Calculated properties

| formula | space group | theory | energy of mixing from TiMnCoGe and TiMnCoSn in the F-43m structure [meV/atom] |
|---|---|---|---|
| Ti4Mn4Co4Sn3Ge | P-43m | HSE06 | 14.47 |